DFT results

PBEsol+U run on samarium nickel ruthenium germanide (SmNiRuGe₂) (space group I-4m2), at 3 GPa finished: mean density of states in a window of roughly ±0.2 eV centred on EF = 0.556 states/eV per atom, spin polarization near EF = 26.95 %, maximum site-projected spin moment = 5.638 μB
PET-OMat-S (machine-learned potential) run on MoRu3Ge4 (space group R3) finished: V/N = 14.9 Å³ per atom
DFT-LDA run on Mg₃YLu₂Co₂Au (space group Amm2), on the lattice of Mg3YLu2Ir2Au finished: mean density of states in a window of roughly ±0.2 eV centred on EF = 0.792 states/eV per atom
GGA-PBEsol run on yttrium scandium indium nitride (YSc₂In₂N₅) (space group R3m) finished: calculated lowest direct bandgap = 1.067 eV
r²SCAN run on ScTeCl (space group Pmmn) (remark: doubtful: it includes the strain energy of another functional's geometry) finished: ΔEf = -1.86 eV per atom
DFT-LDA run on ZrTeSe₄ (space group C2/m), +3% biaxial strain in the (100) plane finished: calculated lowest direct bandgap = 0.467 eV
GGA-PBEsol run on barium bismuth tantalum oxide (Ba₂BiTaO₆) (space group R-3) finished: lowest q = 0 optical phonon frequency ν_opt (minus sign if imaginary) = 20.49 cm^-1, mean electronic dielectric constant ε∞ = 5.696, static refractive index n(0) averaged over directions = 2.387, birefringence n∥ − n⊥ relative to the optic axis = -0.029
rev-vdW-DF2 run on P₄SeO₇ (space group P-1) finished: average electron effective mass = 1.17 m0